Q: What does DD-PBE0 on HSE06 geometries give for a Ni-on-Zn substitution (NiZn) in zinc oxide (ZnO) (spin-3/2 defect with charge +1 in a roughly C_3v configuration)?
A: The integrated spin density summed over all Ni sites is 2.10 electrons, the integrated spin density summed over all O sites is 0.86 electrons and the integrated spin density summed over all Zn sites is 0.04 electrons.

Q: What does DD-PBE0 on HSE06 geometries give for a substitutional Ni impurity (NiSi) in silicon (Si) (Q = -1, S = 1/2, point group ~Cs) (remark: not the lowest state that a search found; the ground state is unsure)?
A: The integrated spin density summed over all Ni sites is 0.38 electrons and the integrated spin density summed over all Si sites is 0.62 electrons.